{"compound": "reaction MoH2Cp2* → MoH2(Cp)* + (Cp)* on Mo(110) precovered with 1.1 (Cp) per nm²", "system": "simulation cell of 1.75 nm² in the surface plane", "method": "harmonic transition-state theory on rev-vdW-DF2", "remark": "this method missed its lab check on clean surfaces' barriers; it may split as it lands; the barrier may be far too high, as the path may not begin at the reactant's lowest pose; may be too fast, as any rise to the separated fragments isn't counted", "base-10 logarithm of the forward reaction rate constant in s⁻¹ at 200 °C": 7.6, "base-10 logarithm of the forward reaction rate constant in s⁻¹ at 300 °C": 8.6, "base-10 logarithm of the forward reaction rate constant in s⁻¹ at 400 °C": 9.3}
{"compound": "reaction PhEt* → cyclo[C(CHCH3)CHCHCHCHCH]* + H* on Ru(0001)", "system": "PhEt: ethylbenzene", "method": "harmonic transition-state theory on RPBE//rev-vdW-DF2", "base-10 logarithm of the forward reaction rate constant in s⁻¹ at 200 °C": 9.2, "base-10 logarithm of the forward reaction rate constant in s⁻¹ at 300 °C": 9.8, "base-10 logarithm of the forward reaction rate constant in s⁻¹ at 400 °C": 10.2, "log10(k_rev/s⁻¹) at 300 °C, per site at unit coverages": 7.1, "log10 of the reaction probability per incident gas molecule at 300 °C": -3.6}